Simulation summary

With hybrid DFT (HSE06), we obtain for v_{W}⁰ in tetragonal Ti₂W₂N₃ (I4/mmm) (pure-element reservoirs, 35-atom supercell) (remark: doubtful: it includes the strain energy of another functional's geometry) an energy of formation of 0.74 eV.

Calculations on Seᵢ⁰ in monoclinic Ta₂W₂S₃Se₅ (Pm) (pure-element reservoirs, 24-atom supercell) with rev-vdW-DF2 (remark: doubtful: it includes the strain energy of another functional's geometry) yield an energy of formation of 2.33 eV.

With DFT (r2SCAN), we obtain for a neutral Pd vacancy (site 1 of 5) in CrPd14Ag (P4/mmm) (32-atom cell, from the pure elements) (remark: doubtful: it includes the strain energy of another functional's geometry) an energy of formation of 1.03 eV.

With PET-OMat-S (machine-learned potential), we obtain for a neutral Cr vacancy in HfCrPt6 (P4/mmm) (32-atom cell, from the pure elements) an energy of formation of 1.23 eV.

With rev-vdW-DF2, we obtain for S_{Ge}⁰ in tetragonal Li₂MgGeS₄ (I4̄) (pure-element reservoirs, 32-atom supercell) (remark: doubtful: it includes the strain energy of another functional's geometry) an energy of formation of 3.40 eV.

With DFT-LDA, we obtain for a neutral Se vacancy (next to 2 Al and 1 Ga) in a sheet of GaAlSe3 (60-atom cell, from the pure elements) (remark: doubtful: it includes the strain energy of another functional's geometry) an energy of formation of 2.50 eV.

Calculations on v_{Cu}⁰ in hexagonal YCo₃Cu₂ (P6/mmm) (pure-element reservoirs, 36-atom supercell) with DFT (PBEsol) yield an energy of formation of 1.16 eV.

With DFT (PBEsol), we obtain for Mg_{Sn}⁰ in monoclinic Mg₅Sn₂ (C2/c) (Mg-rich case, periodic cell with 28 atoms) an energy of formation of 0.25 eV.

With vdW-DF3-opt2, we obtain for Au_{Ge}⁰ in rhombohedral SrAuAl₄Ge₂ (R3̄m) (pure-element reservoirs, 32-atom supercell) (remark: doubtful: it includes the strain energy of another functional's geometry) an energy of formation of 0.10 eV.

With DFT (PBEsol), we obtain for v_{Sn}⁰ (site 4 of 4) in tetragonal ordered Sn₀.₅Ge₀.₀₆₂₅Si₀.₄₃₇₅ (P4̄) (pure-element reservoirs, 32-atom supercell) an energy of formation of 1.45 eV.

Calculations on v_{N}⁰ (site 2 of 2) in triclinic In₆N₂PAs₃ (P1) (pure-element reservoirs, 24-atom supercell) with PBEsol+D3(BJ) (remark: doubtful: it includes the strain energy of another functional's geometry) yield an energy of formation of 0.90 eV.

With MACE-MPA-0 (machine-learned potential), we obtain for Li_{Zr}⁰ (site 2 of 2) in tetragonal LiZr₃ (I4/mmm) (Zr-rich case, periodic cell with 32 atoms) an energy of formation of -0.31 eV.

With DFT-LDA, we obtain for Al_{Ge}⁰ in trigonal CoAl₆Ge₂ (P31m) (pure-element reservoirs, 27-atom supercell) (remark: doubtful: it includes the strain energy of another functional's geometry) an energy of formation of 0.30 eV.

With r²SCAN+D3(BJ), we obtain for a neutral Cl vacancy in a sheet of Ag2HfCl6 (36-atom cell, from the pure elements) (remark: doubtful: it includes the strain energy of another functional's geometry) an energy of formation of 3.84 eV.

Calculations on v_{Li}⁰ (site 1 of 3) in monoclinic Li₅NbO₅ (C2/c) (pure-element reservoirs, 44-atom supercell) with vdW-DF-cx (remark: doubtful: it includes the strain energy of another functional's geometry) yield an energy of formation of 4.52 eV.

With hybrid DFT (HSE06), we obtain for Sn_{In}⁰ in rhombohedral Ni₃InSnSe₂ (R3̄m) (pure-element reservoirs, 28-atom supercell) (remark: doubtful: it includes the strain energy of another functional's geometry) an energy of formation of 0.38 eV.

With DFT (PBEsol), we obtain for a neutral Zr vacancy in MgZr2Pt2 (P4/mbm) (30-atom cell, from the pure elements) an energy of formation of 3.61 eV.

Calculations on Ga_{Al}⁰ (site 1 of 4) in rhombohedral InGa₃Al₄P₈ (R3m) (pure-element reservoirs, 48-atom supercell) with DFT (r2SCAN) yield an energy of formation of 0.47 eV.

With DFT-LDA, we obtain for Inᵢ⁰ in monoclinic In₃Ga₄AlAs₈ (Cm) (pure-element reservoirs, 32-atom supercell) (remark: doubtful: it includes the strain energy of another functional's geometry) an energy of formation of 2.17 eV.

With DFT (r2SCAN), we obtain for Hᵢ⁰ in orthorhombic Ta₆W₅Ru (Immm) (pure-element reservoirs, 24-atom supercell) an energy of formation of 0.10 eV.

Calculations on Seᵢ⁰ in monoclinic Cd₅SSeTe₃ (Cm) (pure-element reservoirs, 30-atom supercell) with DFT (PBEsol) yield an energy of formation of 0.81 eV.

With DFT (r2SCAN), we obtain for a neutral Ga-on-Zn antisite in YZnGa2 (P4/mmm) (32-atom cell, from the pure elements) an energy of formation of -0.32 eV.

Calculations on W_{Se}⁰ (site 2 of 4) in trigonal NbW₃Se₄Te₄ (P3m1) (pure-element reservoirs, 36-atom supercell) with rev-vdW-DF2 (remark: doubtful: it includes the strain energy of another functional's geometry) yield an energy of formation of 4.87 eV.

With rev-vdW-DF2, we obtain for a neutral Ca interstitial in CaCuSn (P31m) (27-atom cell, from the pure elements) (remark: doubtful: it includes the strain energy of another functional's geometry) an energy of formation of 2.39 eV.

Calculations on W_{Al}⁰ in tetragonal V₃W₂Al (P4/mmm) (pure-element reservoirs, 24-atom supercell) with DFT (PBEsol) yield an energy of formation of 0.59 eV.

With DFT (r2SCAN), we obtain for v_{Sb}⁰ (site 3 of 4) in monoclinic FeNiSb₆ (C2/m) (pure-element reservoirs, 32-atom supercell) an energy of formation of 2.80 eV.

With MACE-MPA-0 (machine-learned potential), we obtain for Y_{Ga}⁰ in hexagonal YRuGa (P6̄m2) (pure-element reservoirs, 36-atom supercell) an energy of formation of 1.01 eV.

With PET-OMAD-S (machine-learned potential), we obtain for La_{Au}⁰ (4-fold site) in tetragonal La₂RhAu₃Zn₄ (P4̄m2) (pure-element reservoirs, 30-atom supercell) an energy of formation of 0.71 eV.

Calculations on a neutral Hf vacancy (site 2 of 3) in Hf3ZrS4Se4 (P2/m) (24-atom cell, from the pure elements) with r²SCAN+D3(BJ) yield an energy of formation of 7.30 eV.

With DFT (PBEsol), we obtain for Au_{Ag}⁰ (next to 3 Ag, 6 Au and 3 In) in monoclinic Au₅Ag₄In₃ (Cm) (pure-element reservoirs, 36-atom supercell) an energy of formation of -0.03 eV.

Calculations on v_{W}⁰ (5-fold site) in triclinic Ta₂W₂S₇Te (P1) (pure-element reservoirs, 24-atom supercell) with r²SCAN+D3(BJ) yield an energy of formation of 3.56 eV.

With DFT (PBEsol), we obtain for a neutral C interstitial in VNi2Si3 (P-4m2) (24-atom cell, from the pure elements) an energy of formation of 1.47 eV.